| Formula | Case | Theory | Remark | Binding energy per atom against isolated adatoms (positive if bound) [eV] | Energy to detach one atom as an isolated adatom [eV] | Binding energy per atom against free atoms (positive if bound) [eV] |
|---|---|---|---|---|---|---|
| Bi_3/RuAl(110) (clean surface) | lowest form found, unreacted with the surface | PBEsol | the same calculation in r2SCAN+rVV10 missed its lab check | 0.05 | 0.05 | 4.25 |